{"compound": "clean CoSi₂(111) with the surface stacking sequence Si/Co/Si", "system": "surface Co atom (bonded to 7 Si, and to Zr of the adsorbate; 0.4 Å below the adsorbate-free surface's top heavy atom) beside intact adsorbed ZrCl4, coverage 0.91 per nm²", "method": "r2SCAN ΔSCF on r2SCAN+rVV10 geometries", "remark": "its lab check passed, but had no case like this; at best metastable, as a reacted form is lower", "core-level Co 2p3/2 binding-energy shift (relative to the substrate's own line) [eV]": 0.17, "initial-state part of the Co 2p3/2 shift (relative to the substrate's own line) [eV]": 0.29, "final-state (screening) part of the Co 2p3/2 shift (relative to the substrate's own line) [eV]": -0.12}
{"compound": "adsorbate-free W(110)", "system": "N atom (bonded to N, and to 3 W of the surface; one of 2 alike) of intact adsorbed N2, coverage 0.88 per nm²", "method": "RPBE ΔSCF on r2SCAN+rVV10 geometries", "remark": "not checked against measurements", "core-level N 1s binding-energy shift (relative to N bonded to N in gaseous N2, after adding the adsorbate-free surface's work function) [eV]": -6.43}
{"compound": "single Mo adatom at a close-packed step on Mo(110) with 50% Zn in the edge row, at every other site", "method": "r2SCAN+rVV10", "remark": "this method missed its lab check on metal adatoms; the adatom is metastable, as it's lower once it enters or rearranges the surface; the slab's magnetism may be an artefact; the added element's arrangement is assumed", "adsorption energy at the step's foot, from the free atom (negative if bound) [eV]": -5.383}
{"compound": "romarchite (OSn)", "system": "Ru_Sn", "method": "HSE", "distance from the Ru atom to its nearest neighbour, O (charge 0) [Å]": 2.02, "displacement of the Ru atom from the lattice site (charge 0) [Å]": 0.59}